Calculated properties

When the As_Si defect in CuLaSi [P6₃/mmc, #194] (1-in-8 replacement) is calculated with GGA-PBE (remark: doubtful: it includes the strain energy of another functional's geometry), the substitution energy is -1.2 eV. We ran GGA-PBE on the β-digallium triselenide(010) surface (12.0 Å slab) and found that its surface energy is 0.3 J/m². We ran DFT-LDA on the neutral Sᵢ defect in S₃SeSn₆Te₂ [P1̄, #2] (24-atom simulation cell) and found that its largest shift of a host atom is 0.891 Å. We ran GGA-PBE on Pb6SSe5 [C2/m] and found that its formation energy is -0.6 eV per atom.